DFT (LDA) predicts that anatase TiO2 co-doped with 2 Mg and 4 Ta on Ti sites per 12 formula units (lowest arrangement found, stress-free, space group P-1, the ideal anatase cell's axes a ≤ b) (remark: the same calculation in r2SCAN+rVV10 missed its lab check) has a Δε_soft/ε_ion along c of 0.12.
DFT (LDA) predicts that rock-salt MgO with 1 Be for Mg in 16 formula units ((001) film clamped to the lattice of NbN, space group Cm, pseudocubic axes a ≤ b) (remark: the same calculation in r2SCAN+rVV10 missed its lab check; r2SCAN+rVV10 missed a lab check of how strain shifts anatase's soft mode) has a Δε_soft/ε_ion along c of 0.34.
r2SCAN+rVV10 gives anatase TiO2 with 1 Ga for Ti and 1 interstitial H in 16 formula units (lowest arrangement found, stress-free, space group P1, the ideal anatase cell's axes a ≤ b) (remark: this method missed its lab check) a Δε_soft/ε_ion along c of 0.57.